Simulation summary

[r2SCAN+rVV10] Sc2Pd5Bi3 [C2/m]: magnetic moment = 0.0 μB per atom